At the r2SCAN level, the largely disordered Al3Ni/a-Al2O3 interface (remark: a learned potential made the glass; this method failed its lab check) shows an effective work function of 3.655 eV.
According to r2SCAN, a Cr contact on AlGaN2(0001) has an interface energy of 1.71 J/m².
According to r2SCAN with HSE06 band edges, a PtTe contact on GaP(001) (remark: this method failed its lab check) has an electron barrier of 1.38 eV and a hole barrier of 0.85 eV.
At the r2SCAN+rVV10 with HSE06 band edges level, monoclinic As2Te3(001) with a trigonal TiTe2(0001) overlayer (remark: this method failed a lab check: a barrier's change between two metals on one substrate) shows an electron barrier of 0.55 eV and a hole barrier of 0.12 eV.
According to r2SCAN+rVV10, orthorhombic SrCaGe(001) on top of cubic BAs(110) has a work of separation of 0.99 J/m², a shortest distance across of 2.45 Å and an interface dipole of -2.40 eV.
At the a dielectric-dependent hybrid with spin–orbit coupling level, Ba0.5Ca0.5Zr0.75Sn0.25O3/LaScO3 on LaInO3(001) (remark: this method failed a lab check: barrier for electrons) shows an electron barrier from the first layer into the second of 0.616 eV.
At the r2SCAN with HSE06 band edges level, a Ca contact on GaN(0001) (remark: this method failed its lab check) shows an electron barrier of 1.06 eV and a hole barrier of 2.10 eV.
According to r2SCAN with HSE06 band edges, a Sn contact on ZnSe(001) (remark: this method failed a lab check: a barrier's change between two contacts on one III–V crystal; this method failed a lab check: a barrier's change between two nitrides or other such compounds on Si or Ge) has an electron barrier of 0.86 eV and a hole barrier of 1.43 eV.
According to r2SCAN with HSE06 band edges, a VIr3 contact on 6H-SiC(000-1) (remark: this method failed its lab check) has an electron barrier of 1.62 eV and a hole barrier of 1.29 eV.
At the r2SCAN level, amorphous Hf0.8Al0.2O1.9 on monolayer MoTe2 (remark: a learned potential made the glass; this method failed its lab check) shows an insulator density of 7.823 g/cm³ and an insulator's optical permittivity of 3.777.
At the r2SCAN+rVV10 level, Nb(110) in contact with WSi-terminated W5Si3(110) (W5Si3 structure) (remark: this method failed its lab check) shows a work of separation of 4.79 J/m², a work of adhesion (at most twice the metal's surface energy) of 4.79 J/m² and a contact angle of 21 degrees.
According to r2SCAN with HSE06 band edges, a Nb6C5 contact on O-terminated diamond(001) (remark: this method failed its lab check) has an electron barrier of 3.63 eV and a hole barrier of 1.67 eV.
At the r2SCAN+rVV10 level, Fm-3m Co(111) on P4mm PbTiO3(100) (remark: this method failed a lab check: work of separation) shows a work of separation of 1.70 J/m².
According to r2SCAN+rVV10, trigonal Ta2C(10-10) on top of cubic CaO(100) (remark: this method failed a lab check: work of separation) has a work of separation of 1.29 J/m².
At the r2SCAN with HSE06 band edges level, the Ta3Al/a-SiO2 interface (remark: a learned potential made the glass; doubtful) shows a hole barrier of 5.251 eV.
At the r2SCAN level, the Ti(Sc) alloy at 450 K shows a free energy of segregation to grain boundaries of -0.098 eV, a segregation energy at the deepest site of -0.164 eV and a volume added per dissolved atom of 5.580 Å³.
At the dielectric-dependent PBE0 level, amorphous La0.7Be0.3O1.35 on SiGe (remark: a learned potential made the glass; this method failed its lab check) shows a calculated insulator gap of 5.675 eV.
According to r2SCAN, a-Ti0.6Ca0.4O1.16N0.29 in contact with GaN (remark: a learned potential made the glass) has an insulator density of 3.288 g/cm³ and an insulator's optical permittivity of 4.415.
At the r2SCAN+rVV10 level, P4/nmm ZrSiS(001) on I41/a CaMoO4(001) shows a shortest distance across of 2.27 Å and an interface dipole of 0.60 eV.
According to r2SCAN+rVV10, rhombohedral CrCl3(0001) on top of B1 MgO(100) has a work of separation of 0.32 J/m², a shortest distance across of 3.05 Å and an interface dipole of -0.04 eV.
According to r2SCAN+rVV10, Im-3m Li(110) on P63/mmc ScTe(10-11) has a work of separation of 1.22 J/m², a shortest distance across of 2.71 Å and a contact potential of -0.31 eV.
According to r2SCAN+rVV10 with HSE06 band edges, a cubic BAs(111)B/cubic K2PtCl6(111) junction has a valence offset (film less substrate) of 2.20 eV and a conduction offset (film less substrate) of 1.03 eV.
According to r2SCAN with HSE06 band edges, the CrTl/a-ZrO2 interface (remark: a learned potential made the glass; doubtful) has a hole barrier of 3.975 eV.
According to r2SCAN+rVV10, B2 SmRh(100) on top of orthorhombic TiP2S6(110) (remark: this method failed a lab check: work of separation) has a work of separation of 2.88 J/m².
According to r2SCAN+rVV10, R-3c AlF3(01-12) on F-43m BAs(110) has a work of separation of 0.68 J/m², a shortest distance across of 1.52 Å and an interface dipole of 0.59 eV.
At the r2SCAN+rVV10 with HSE06 band edges level, Pd(111) in contact with Sn-terminated SrSnO3(010) (orthorhombic perovskite structure) shows an electron barrier of 1.45 eV.
According to dielectric-dependent PBE0, a-MgO0.61N0.26 in contact with InGaAs2 (remark: a learned potential made the glass; this method failed its lab check) has a calculated insulator gap of 3.254 eV.
At the r2SCAN+rVV10 level, trigonal Nd2O2Se(0001) on top of trigonal BaZnO2(10-10) shows a work of separation of 1.19 J/m², a shortest distance across of 1.93 Å and an interface dipole of 0.06 eV.
At the r2SCAN level, the crystalline NbZn/a-HfSiO4 interface, with 2 O/nm² at the interface (remark: a learned potential made the glass) shows a work function of the parted electrode of 4.572 eV and a unrelaxed work of separation of 2.115 J/m².
At the r2SCAN level, a-SiO0.8N0.8 in contact with 1L-WSe2 (remark: a learned potential made the glass; this method failed its lab check) shows an insulator density of 2.489 g/cm³ and an insulator's optical permittivity of 2.884.
At the r2SCAN with HSE06 band edges level, a ZrPt3 contact on 6H-SiC(000-1) (remark: this method failed its lab check) shows an electron barrier of 0.81 eV and a hole barrier of 2.10 eV.
At the r2SCAN with HSE06 band edges level, a ZrPt3 contact on GaAs(001) (remark: this method failed its lab check) shows an electron barrier of 0.66 eV and a hole barrier of 0.56 eV.